Computed values

BaAuInAl2 [I4mm] | r²SCAN | calculated fundamental gap including spin–orbit effects: 0.00 eV
LaNiIrAs2 [P4/nmm] | r²SCAN | elastic stiffness C11: 205 GPa | elastic stiffness C12: 103 GPa | elastic stiffness C13: 106 GPa | elastic stiffness C33: 212 GPa | elastic stiffness C44: 56.5 GPa | elastic stiffness C66: 47.9 GPa